DFT results

Hg5SSeTe3 (Cm) by Stillinger-Weber (force field) => shear modulus (Hill average) 16.43 GPa, Young's modulus (Hill average) 44.26 GPa, highest zone-centre vibration of the computed cell 325.6 cm⁻¹, Poisson's ratio (Hill average) 0.347, longitudinal speed of sound in a polycrystal 2.939 km/s, transverse speed of sound in a polycrystal 1.423 km/s
Ag4InGaO8 (I-4) by HSE (remark: doubtful: the cell and its end members may not have kept one structure) => energy of mixing from Ag2InO4 and Ag2GaO4 in the I41/a structure 9.816 meV/atom
Na2SnZrSe4 (P2/m) by r²SCAN => lattice constant a 7.191 Å, lattice constant b 4.031 Å, lattice constant c 7.243 Å, density 4.762 g/cm³, mean distance to the nearest neighbour 2.818 Å, β of the conventional cell 108.3 °
Al5As2Sb3 (Imm2) by HSE => theoretical smallest direct gap 1.576 eV